DFT results

We ran r2SCAN meta-GGA on a Ga-on-Zn substitution (site 2 of 4) in Zn4S3Se (Pmc2_1) (1 in 16) (remark: doubtful: the moment doesn't fit the electron count, so bands are partly filled on this k-mesh) and found that its net spin magnetization integrated over the cell is 0.556 μ_B and its maximum spin magnetic moment on a single atom is 0.154 μ_B.
We ran HISS on a (0 0 1)-oriented Sr8Ag surface (I4/mmm) (4.4 Å film) (remark: doubtful: it includes the strain energy of another functional's geometry) and found that its specific surface energy is 0.33 J/m².
We ran TM on a Nb-on-Zr substitution (site 1 of 2) in ZrNiSi (Imm2) (1 in 8) (remark: doubtful: it includes the strain energy of another functional's geometry) and found that its substitutional energy is 0.56 eV.
We ran r2SCAN meta-GGA on the (10-10) surface of MgCuP (P-62m) (5.4 Å film) and found that its calculated band gap is 0.00 eV.
We ran r2SCAN meta-GGA on a sheet of Zr3TiSe8 (R-3m) (2 layers) and found that its valence band maximum below the vacuum level is 5.76 eV.
When La2AlGa (Cmcm) is calculated with DFT-LDA, the average DOS within approximately ±0.4 eV of the Fermi level is 0.654 states/eV per atom.
When a Ca-on-Mg substitution in MgGa2Se2Te2 (P1) (1 in 5) is calculated with r2SCAN meta-GGA, the substitutional energy is -0.96 eV.
When a P-on-O substitution (next to 1 Ti and 3 Zn) in Zn2TiO4 (P4_322) (1 in 16) is calculated with DD-PBE0, the calculated E_LUMO − E_HOMO is 0.000 eV.
When a Mg-on-Ca substitution in CaIn2Bi2 (P6_3/mmc) (1 in 6) is calculated with mBEEF (remark: doubtful: it includes the strain energy of another functional's geometry), the substitutional energy is 1.76 eV.
When CaY2Ru (P4/mmm) is calculated with r2SCAN meta-GGA, the cell parameter a is 3.450 angstrom, the c is 9.590 angstrom, the density ρ is 4.639 g/cm3, the mean NN distance is 3.062 angstrom and the shortest nearest-neighbor distance is 2.933 angstrom.
We ran r2SCAN meta-GGA on the (010) surface of Ca6Zn5Ga (Cmmm) (7.6 Å film) (remark: doubtful) and found that its average DOS within approximately ±0.2 eV of the Fermi level is 0.795 states/eV per atom.
When a (1 1 0)-oriented BaSiF6 surface (Fm-3m) (6.0 Å film) is calculated with r2SCAN-L, the E_vac − E_CBM is 1.83 eV.
When a neutral Y vacancy (3-fold site) in Y5Ga2Sn (Fmmm) (32-atom cell, from the pure elements) is calculated with PET-OMat-S (machine-learned potential), the defect formation energy is 2.15 eV.
When the neutral Eu vacancy in Eu2Sn2O7 (Fd-3m) (44-atom cell) is calculated with r2SCAN meta-GGA, the average DOS within approximately ±0.4 eV of the Fermi level is 0.371 states/eV per atom, the spin polarisation in the vicinity of the Fermi level is 87.81 %, the net spin magnetization integrated over the cell is 39 μ_B and the maximum spin magnetic moment on a single atom is 6.035 μ_B.
We ran PBEsol0 on a neutral V-on-Mg antisite (site 2 of 3) in Mg3VO4 (P2/c) (32-atom cell) and found that its calculated largest energy gap near the Fermi level is 3.548 eV, its calculated E_LUMO − E_HOMO is 3.548 eV, its net spin magnetization integrated over the cell is 3 μ_B and its maximum spin magnetic moment on a single atom is 2.342 μ_B.
When a Zn-on-Al substitution (site 2 of 4) in kyanite (Al2SiO5) (1 in 8) is calculated with r2SCAN meta-GGA, the cell parameter a is 5.633 angstrom, the cell parameter along the b axis is 7.170 angstrom, the c is 7.853 angstrom, the average nearest-neighbor distance at the 6-coordinate dopant site is 2.025 angstrom and the volume change per atom is 1.943 %.
We ran DFT-LDA on a neutral Zr interstitial in Zr5Ge2Sb (Fmmm) (32-atom cell) and found that its average DOS within approximately ±0.4 eV of the Fermi level is 0.767 states/eV per atom.
When the (001) surface of CeRuSn (C2/m) (14.4 Å film) is calculated with DFT (PBEsol) (remark: doubtful: the average over energy may be far from the value at the Fermi level itself, and can even change the other way), the average DOS within approximately ±0.2 eV of the Fermi level is 1.184 states/eV per atom.
We ran r2SCAN meta-GGA on a neutral Nb-on-Zr antisite defect (site 2 of 2) in Zr2Ti2NbN5 (R3m) (40-atom cell) and found that its mean outward NN displacement Δr around the defect is -0.004 angstrom.
We ran PET-OMAD-S+D3(BJ) (machine-learned potential) on the neutral Cs vacancy (14-fold site) in Cs3Ag3P2 (R-3m) (32-atom cell, from the pure elements) and found that its defect formation energy is 1.78 eV.
When the (010) surface of In5P4Sb (Cm) (4.2 Å film) is calculated with HSE06 hybrid DFT, the calculated minimum vertical band gap is 2.431 eV.
We ran HISS+SOC on a (101) thin film of RhAu4 (about 10 Å thick ({531} on the underlying cubic axes)) (remark: doubtful) and found that its average DOS within approximately ±0.2 eV of the Fermi level is 0.267 states/eV per atom.
We ran DFT (PBEsol) on a (110) film of Fe4IrAl5 (about 8 Å thick) and found that its cell parameter a is 4.076 angstrom, its cell parameter along the b axis is 14.31 angstrom, its mean NN distance is 2.475 angstrom and its distance between the outermost atomic planes is 6.563 angstrom.
We ran WC on a (1 1 0)-oriented chalcopyrite CuBSe2 surface (I-42d) (7.4 Å film) and found that its valence band maximum below the vacuum level is 5.16 eV.
We ran MS-PBEl on a (1 1 0)-oriented RuNi2Cu2Al5 surface (P4/mmm) (8.4 Å film) and found that its calculated band gap is 0.00 eV.
When the (010) surface of Ag2HgGeSSe3 (Cm) (8.3 Å film) is calculated with HISS, the E_vac − E_CBM is 4.22 eV.
When the neutral Al vacancy (8-fold site) in Ru2CoAl3 (P4/mmm) (24-atom cell, from the pure elements) is calculated with rSCAN (remark: doubtful: it includes the strain energy of another functional's geometry), the defect formation energy is 4.65 eV.
We ran r2SCAN meta-GGA on a (11-20)-oriented RaSnF6 surface (R-3) (3.8 Å film) and found that its E_vac − E_CBM is 2.95 eV.
When In3Al2Sb5 (Cm) is calculated with DFT (PBEsol), the calculated largest energy gap near the Fermi level is 0.220 eV and the calculated E_LUMO − E_HOMO is 0.220 eV.
We ran DFT-LDA on Rb2TiBrCl5 (I4mm) (remark: doubtful: it includes the strain energy of another functional's geometry) and found that its enthalpy of formation is -1.97 eV per atom.
When MgSc2Br6 (C2/m) is calculated with r2SCAN+D3(BJ), the average DOS within approximately ±0.4 eV of the Fermi level is 0.494 states/eV per atom.
We ran WC on the (100) surface of MgPbSe2 (C2/m) (16.2 Å film) and found that its valence band maximum below the vacuum level is 4.40 eV.